1. amorphous gallium zinc oxide with an atomic Ga:Zn ratio of 1:1, Ga atom (with a share of the trapped electrons; neighbours O at 1.91, 1.91 and 1.94 Å; nearest metal Ga at 2.49 Å; 1.78 Å from the defect) at an O vacancy holding one H (charge -1; as H on metal; the missing O was bonded to 2 Ga and 1 Zn; nearest metals Ga at 1.2 Å, Ga at 1.8 Å, Zn at 2.1 Å, Ga at 3.4 Å and Ga at 3.7 Å): LAK on r2SCAN geometries (remark: such values missed their lab check; a learned potential made the glass; metals trap two of the electrons) ⁷¹Ga C_Q -22.9 MHz, asymmetry ηQ of the quadrupole coupling tensor 0.45